Au2Ag7 (space group P-62m, hexagonal) by r2SCAN meta-GGA -> lattice parameter a 8.031 Å, length of lattice vector c 2.822 Å